crystal; symmetry; case; method; remark; result; measured
rhombohedral Sb2MnFeO6; R3, rhombohedral; -; PBEsol; not the ground state; maximum spin magnetic moment on a single atom 3.475 Bohr magnetons; -
trigonal ordered Ga0.5Al0.5N; P3m1, trigonal; neutral point defect N_Al, 36-atom cell, μ_i = μ_i(pure element); PBE; doubtful: it includes the strain energy of another functional's geometry; energy of formation 8.93 eV; -
hexagonal Y2O2S; P-3m1; -; PBEsol; -; ΔE_f -3.31 eV per atom; -
rutile VO2; -; neutral point defect O_i, cell size N_atoms = 24; PBE; -; "DOS near E_F (about ±0.4 eV) 0.471 states/eV per atom; spin polarization near the Fermi level 84.72 %; net μ_spin per cell 7.997 Bohr magnetons; maximum spin magnetic moment on a single atom 1.127 Bohr magnetons"; -
Ta3B2; -; (100) slab, approximately 9 Å thick, with V on the outermost Ta sites; LDA; -; work function φ 4.18 eV; -
NbTiO4; Cmmm; (100) surface, 10.0 Å film; PBEsol; -; work function φ 4.78 eV; -
6H-PbI2; -; point defect Se_I (site 3 of 6), 1 in every 24 substituted; rVV10; -; "net μ_spin per cell 1 Bohr magnetons; maximum spin magnetic moment on a single atom 0.299 Bohr magnetons"; -
monoclinic NaFeO2; C2/m, monoclinic; point defect Ca_Na, 1 in every 8 substituted; PBE; doubtful: the moment doesn't fit the electron count, so bands are partly filled on this k-mesh; "net μ_spin per cell 0.520 Bohr magnetons; maximum spin magnetic moment on a single atom 3.818 Bohr magnetons"; -
rhombohedral InCu3O2(0001) surface; R-3m, rhombohedral; 9.8 Å thick layer; PBE; -; CBM depth below vacuum 4.36 eV; -
cubic Nb6SnPb; Pm-3, cubic; -; LAK; doubtful; DOS near E_F (about ±0.4 eV) 0.971 states/eV per atom; -
MgO; -; -; PBEsol; -; low-frequency dielectric constant 10.0; static permittivity = 10 (cubic)
monoclinic WAs2(100) surface; C2/m, monoclinic; 12.0 Å thick layer; PBE; -; calculated E_g 0.00 eV; -
CaMn2Ge2; I4/mmm; (100) surface, 7.9 Å film; MACE-MPA-0 (machine-learned potential); -; surface energy 1.23 J m-2; -
monoclinic ordered Mg0.25Zn0.75O(010) surface; Cm, monoclinic; 8.1 Å thick layer; PBEsol; -; "mean nearest-neighbour (NN) spacing 1.921 Å; film thickness t from the outermost nuclear positions 6.544 Å; minimum nearest-neighbour distance 1.860 Å"; -
orthorhombic MgCd2Zn3O6; C222, orthorhombic; neutral point defect Va_Zn (site 2 of 2), cell size N_atoms = 24; PBE; -; "net μ_spin per cell 2 Bohr magnetons; maximum spin magnetic moment on a single atom 0.371 Bohr magnetons"; -
Td-WSe2; Pmn21, orthorhombic; isolated sheet, thickness of 2 layers; PBE+D3(BJ); -; calculated E_g 0.00 eV; WSe2 (P63/mmc): optical gap = 1.65 eV (monolayer, direct)
orthorhombic W2Co2BP(010) surface; Pmn21, orthorhombic; 17.5 Å thick layer; PBEsol; -; DOS near E_F (about ±0.2 eV) 0.748 states/eV per atom; -
L10 MnGa(110) surface; -; 11.3 Å thick layer; LDA; -; work function φ 4.69 eV; -
monoclinic ordered Ge0.8125Si0.1875; Cm, monoclinic; neutral point defect Va_Si (site 1 of 2), cell size N_atoms = 32; GFN1-xTB (tight binding); -; calculated occupied-unoccupied gap 0.000 eV; -
orthorhombic Al3As2Sb; Imm2, orthorhombic; -; HSE06@PBE; doubtful: the step to a band edge, which was taken from another method's bands, may not hold here; calculated E_g 1.78 eV; -
Ge2InSbTe5; P3m1; I substituting for Te (site 3 of 5), 1 in 20; rVV10; -; DOS near E_F (about ±0.4 eV) 0.357 states/eV per atom; -
α-CuV2O6(100) surface; -; 10.0 Å thick layer; r²SCAN+D3(BJ); doubtful; maximum spin magnetic moment on a single atom 0.633 Bohr magnetons; -
w-BN; P63mc, hexagonal; point defect C_N, 1 in every 18 substituted; r2SCAN; -; "a-axis lattice constant 2.552 Å; length of lattice vector c 4.228 Å; doped-site bond distance d_avg, averaged over the 4 nearest neighbours 1.580 Å; relative variation of the volume per atom 0.844 %"; -
tetragonal Cu2As(100) surface; P4/nmm, tetragonal; 3.7 Å thick layer; r²SCAN+rVV10; -; DOS near E_F (about ±0.2 eV) 0.765 states/eV per atom; -